First-principles data

According to PBEsol, V5Pt4Ni (No. 123) has a min. optical phonon freq. at Γ (imag. as negative) of 52.21 cm-1.